First-principles data

| Crystal | Space group | Case | Method | Remark | Result | measured |
|---|---|---|---|---|---|---|
| ordered Cd0.5Hg0.5S | #11 | - | rev-vdW-DF2 | - | cell volume per atom 24.9 Å³ per atom | - |
| carbon ditelluride | #72 | - | HSE06+D3(BJ) | doubtful: the gap is so narrow that the bands may be crossed or inverted | theoretical band gap Eg 0.02 eV | - |
| Nb8Cd | #139 | - | SevenNet-0 (machine-learned potential) | - | bulk modulus 149 GPa | - |
| Mn4Co2SnSi | P-4m2 | - | DFT (PBEsol) | doubtful | density of states within about 0.2 eV of the Fermi energy 0.786 states/eV per atom; spin polarization near the Fermi level 77.26 %; largest local spin magnetic moment μ_spin 2.986 μB | - |
| ZrV3Rh12 | #229 | - | DFT (r2SCAN) | - | mass density 11.02 g/cm3; mean nearest-neighbour (NN) spacing 2.653 Å; cell length a 7.639 Å; mean distance between the zirconium site and the 12 closest atoms 2.756 Å | - |
| C4H10Br2CuN10 | P-1 | at 4 GPa | HSEsol | - | theoretical band gap Eg 2.89 eV | - |
| In2Al2N3Sb | R3m | - | DFT (LDA) | - | theoretical band gap Eg 0.00 eV | - |
| rhombohedral vanadium trioxide | - | - | PBEsol+SOC | - | density of states within about 0.2 eV of the Fermi energy 0.688 states/eV per atom; largest local spin magnetic moment μ_spin 1.152 μB; largest magnitude of the atomic orbital moment μL 0.020 μB | ordered moment 1.2 μB (for V) |
| InGa5P6 | #25 | strained +0.75% in shear between [100] and [010] | HSE06@PBE | - | theoretical lowest direct bandgap 2.196 eV | - |
| InAl5P2As4 | #8 | in the unit cell of InAl5P2Sb4 | DFT (PBEsol) | - | theoretical band gap Eg 0.54 eV | - |
| C4H4As8 | #14 | - | TM | - | theoretical lowest direct bandgap 0.733 eV | - |
| SrZrP2O8 | #164 | - | DFT (PBEsol) | - | effective mass of electrons 0.74 m0 | - |